First-principles data

According to AM05, the neutral H interstitial in tetragonal TaNb2Mn3 (P4/mmm, no. 123) (24-atom simulation cell) has a density of states within about 0.4 eV of the Fermi level of 0.562 states/eV per atom.
At the r2SCAN+D3(BJ) level, rhombohedral V3Mo3Si2 (R32, no. 155) shows a volume of 13 Å³ per atom.